Computed values

[rSCAN] As3 In6 P1 Sb2 (space group P3m1, #156): near-Fermi-level density of states (DOS, window half-width ≈ 0.4 eV) = 0.429 states/eV per atom
[GGA-PBEsol] Mg1 O3 Os1 (space group R-3c, #167): near-Fermi-level density of states (DOS, window half-width ≈ 0.4 eV) = 0.571 states/eV per atom
[r²SCAN] Si2 Ta1 Y1 (space group Pmc2_1, #26): near-Fermi-level density of states (DOS, window half-width ≈ 0.4 eV) = 0.301 states/eV per atom
[r²SCAN] As2 Co2 Sr1 (space group I4/mmm, #139): near-Fermi-level density of states (DOS, window half-width ≈ 0.4 eV) = 0.591 states/eV per atom, spin polarisation near the Fermi level = 18.90 %, largest single-site spin moment (m_max) = 0.652 Bohr magnetons
[GGA-PBE] C1 Ge1 Si6 (space group Pm, #6): near-Fermi-level density of states (DOS, window half-width ≈ 0.4 eV) = 0.098 states/eV per atom, alloy formation enthalpy from the P2/m parent compounds GeSi3 and CSi3 = 17.90 meV/atom
[PBE+D3(BJ)] Mo3 S8 V1 (space group Imm2, #44), W incorporated on the Mo sublattice (W_Mo) (site 2 of 2), on 1 of 6 sublattice sites: near-Fermi-level density of states (DOS, window half-width ≈ 0.4 eV) = 0.239 states/eV per atom
[vdW-DF-C09] Y2CH2 (space group P-3m1), Si substituting for C, 1 in 6: near-Fermi-level density of states (DOS, window half-width ≈ 0.4 eV) = 0.254 states/eV per atom
[GGA-PBEsol] Mo1 N2 Ta1 (space group P-6, #174): near-Fermi-level density of states (DOS, window half-width ≈ 0.4 eV) = 0.496 states/eV per atom